Simulation summary

Within rev-vdW-DF2, CH₃C(CH₂)(O)C(CH₂)CH₂ on Ru(10-11) is found to have a shortest bond from adsorbate C to surface Ru of 2.11 Å, a shortest bond from adsorbate H to surface Ru of 2.00 Å, a shortest bond from adsorbate O to surface Ru of 2.01 Å, a longest C-C bond length within the adsorbate of 1.55 Å, a C-H bond length within the adsorbate of 1.15 Å and a C-O bond length within the adsorbate of 1.45 Å.